tetragonal PtVTi2N [P4/mmm]
functional: OFR2
V/N: 13 A^3/atom

ZrV2N [P4/nmm]
functional: PBEsol
theoretical band gap E_g: 0.0 eV

monoclinic C2H8CaN2O4Te2 [P2_1/c], at 8 GPa
functional: DD-RSH-CAM
theoretical band gap E_g: 4.7 eV

trigonal Co4Cu2AgIr [P3m1]
functional: r2SCAN
V/N: 13 A^3/atom

CClSb [I4mm], at 1.5 GPa
functional: MS0
CBM effective mass: 0.83 m_0

Y2Zn2In [P4/mbm]
functional: HSEsol
theoretical band gap E_g: 0.0 eV

tetragonal MnMg4STe4 [I-4]
functional: mBEEF
remark: doubtful
CBM effective mass: 1.84 m_0

Mn3Al2Si [Cmmm]
functional: PBEsol+DMFT
largest screened d-shell local moment in the paramagnetic phase: 2.232 μB
highest instantaneous on-site magnetic moment of the d electrons: 2.749 μB

cubic Co2TiZr [Fm-3m], -2.4% biaxial strain in the (111) plane
functional: MS2
net spin moment: 0.5 μ_B/atom

orthorhombic Al3Cu4 [Immm]
functional: PET-MAD-S 1.6 (machine-learned potential)
V/N: 13 A^3/atom

Ni2FeCo [I-4m2]
functional: r2SCAN
V/N: 11 A^3/atom

trigonal Al3Ga3P4N2 [P3m1]
functional: HSE06
V/N: 17 A^3/atom